With r2SCAN meta-GGA, we obtain for boron impurity at the CSL Σ5 (210)[001] symmetric tilt boundary in fcc rhodium (substituting for Rh 1.1 Å from the boundary plane, one solute atom per 0.81 nm²) (remark: this method missed its lab check) a segregation energy from an interstitial site in bulk Rh (negative if bound) of -0.08 eV.

With DFT (PBEsol), we obtain for B at the coherent interface of Rh(111) with Ru(0001) (one solute atom per 0.75 nm², matched at 1:1 surface cells, rotated by 0°, Ru strained by -0.6% and -0.6%) (remark: not checked against measurements; an idealized interface, with no sites tried inside the Ru) a segregation energy from an interstitial site in bulk Rh (negative if bound) (most stable site) of -0.07 eV.

With r2SCAN meta-GGA, we obtain for O at the coincidence interface of Rh(111) with N-terminated TiN(111) (substituting for Rh 1.3 Å from the interface plane, one solute atom per 1.00 nm², matched at 16:13 surface cells, rotated by 13.9°, TiN strained by -0.4% and -0.4%) (remark: not checked against measurements; an idealized interface, with no sites tried inside the TiN; the solute relaxes over 1 Å off that site) a segregation energy from an interstitial site in bulk Rh (negative if bound) of -0.51 eV.

Calculations on B at the coincidence interface of Rh(111) with N-terminated WC-type TaN(0001) (substituting for Rh 1.9 Å from the interface plane, one solute atom per 1.00 nm², matched at 16:13 surface cells, rotated by 13.9°, TaN strained by 1.5% and 1.5%) with r2SCAN meta-GGA (remark: not checked against measurements; an idealized interface, with no sites tried inside the TaN; the solute relaxes over 1 Å off that site) yield a segregation energy from an interstitial site in bulk Rh (negative if bound) of -0.24 eV.

Calculations on nitrogen at the coincidence-lattice interface of rhodium (111) with the (0001) face of β-phase Si₃N₄ (one solute atom per 1.56 nm², matched at 25:3 surface cells, rotated by 30°, Si3N4 strained by 2% and 2%) with DFT (PBEsol) (remark: not checked against measurements; an idealized interface, with no sites tried inside the Si3N4) yield a segregation energy from an interstitial site in bulk Rh (negative if bound) (most stable site) of -1.04 eV.

With RPBE, we obtain for N at the coincidence interface of Rh(111) with N-terminated wurtzite AlN(000-1) (one solute atom per 0.75 nm², matched at 4:3 surface cells, rotated by 30°, AlN strained by -0.1% and -0.1%) (remark: not checked against measurements; an idealized interface, with no sites tried inside the AlN) a segregation energy from an interstitial site in bulk Rh (negative if bound) (most stable site) of -0.60 eV.